DFT results

Compound  Space group  Theory  Elastic constant C44 [GPa]  Elastic constant C55 [GPa]  Elastic constant C66 [GPa]  Elastic constant C15 [GPa]  Elastic constant C25 [GPa]  Elastic constant C35 [GPa]
Y4GePSe2  P2/m  r2SCAN  65.3  65.0  54.8  -17.5  17.5  0.2